First-principles data

Task: estimate the r2SCAN result for Pd6Pt2Bi (C2/m).
Answer: plasma frequency 3.96 eV, rms Fermi velocity 3.05 ×10⁵ m/s, resistivity times mean free path 11.2 ×10⁻¹⁶ Ω m², lowest plasma frequency 3.31 eV, highest plasma frequency 4.27 eV and resistivity times mean free path along best axis 9.44 ×10⁻¹⁶ Ω m²

Q: What does r2SCAN give for Np6PuO12 (R-3)?
A: The calculated band gap with spin-orbit coupling is 0.00 eV.

Q: What does r2SCAN give for ScIr2Si4 (Pnma)?
A: The states at the Fermi level per eV per atom of its element (Sc 3d) is 0.33, the states at the Fermi level per eV per atom of its element (Ir 5d) is 0.14 and the states at the Fermi level per eV per atom of its element (Si 3p) is 0.14.

Q: What does r2SCAN give for SrGaAtO6 (P-31c)?
A: The distance to the next valence band is 0.00 eV.

Task: estimate the r2SCAN result for Mg4Zn3 (R-3).
Answer: permittivity at 633 nm (ε1) -24 and permittivity at 633 nm (ε2) 18

Task: estimate the r2SCAN result for Sc2CoPd (P4/mmm).
Answer: net moment 0.00 μB per atom

Q: What does r2SCAN give for CaBiO3 (R3)?
A: The electron mass (in the ab plane) is 5.7 m_e and the electron mass (along c) is 3.9 m_e.

Q: What does r²SCAN+rVV10 give for Ba5PtSe4 (I4/mmm)?
A: The electrons per atom (filled shells, Ba 5p) is 6.0, the band centre from the valence band top (filled shells, Ba 5p) is -11.90 eV, the electrons per atom (filled shells, Pt 5d) is 9.7, the band centre from the valence band top (filled shells, Pt 5d) is -0.60 eV, the electrons per atom (filled shells, Se 4p) is 5.5 and the band centre from the valence band top (filled shells, Se 4p) is -0.85 eV.